Calculated properties

Bi3In3S8 (R-3m); r2SCAN+rVV10; density of states at the Fermi level with spin-orbit coupling: 0.32 per eV per atom
Zn3BeS4 (I-42m), S interstitial (S_i); r2SCAN with HSE06 band edges; number of unpaired electrons (q = +2): 0.00; number of unpaired electrons (q = +1): 1; number of unpaired electrons (q = 0): 0.00; number of unpaired electrons (q = -2): 0.00
Ru (P6_3/mmc), V_Ru-mediated W_Ru diffusion, hcp; DFT-r2SCAN; E_mig for 3D diffusion: 2.37 eV; highest saddle-point energy for solute jumps: 1.80 eV; Arrhenius activation energy for diffusion: 5.22 eV; E_f^vac: 2.89 eV; impurity-vacancy binding energy (positive for attraction): 0.04 eV
ZrMo2O8 (C2/m), Nb substituting for Zr (Nb_Zr); DFT-HSE06; emission bandwidth at 300 K for hole capture by a center of charge 0: 0.58 eV
TlHCO2 (Pnna), interstitial Cu (Cu_i); r2SCAN with HSE06 band edges (remark: further charges may be stable); (+1/+2) defect level above the top of the valence band: 0.49 eV; (+1/+2) defect level below the bottom of the conduction band: 3.92 eV; (-1/+1) defect level above the top of the valence band: 3.16 eV; (-1/+1) defect level below the bottom of the conduction band: 1.25 eV
Zn2AlO2N (Cmc2_1), Tm substituting for Zn (Tm_Zn); DFT-HSE06 (remark: 4f levels left out); (0/+1) defect level above the top of the valence band: 3.26 eV; (0/+1) defect level below the bottom of the conduction band: 0.05 eV
Nb2Ir2InSb (001) surface (I-42d), top layer 2 Ir, then Nb2InSb, from the bulk band edges; DFT-r2SCAN; electron affinity χ: 4.15 eV
PtTe (R-3m); r2SCAN+rVV10; formation energy per atom: -0.37 eV/atom
BaNd2CoS5 (001) surface (I4/mcm), top layer half a plane of S, then BaCo, from the bulk band edges; DFT-HSE06 (remark: 4f levels left out); electron affinity χ: 4.57 eV
rhombohedral Sb2Te3 (R-3m), interstitial Ta (Ta_i), Δμ at the growth limit of lowest defect ΔHf; r2SCAN+rVV10 with HSE06 band edges; ΔHf (EF = E_VBM + Eg/2): 2.56 eV
MnCo4Al5 (001) surface (P4/mmm), top layer Mn, then Al; DFT-r2SCAN; vacuum work function: 3.70 eV
Sc2Al (P63/mmc), (0001) surface, ending in ScAl over Sc; DFT-r2SCAN; vacuum work function: 3.77 eV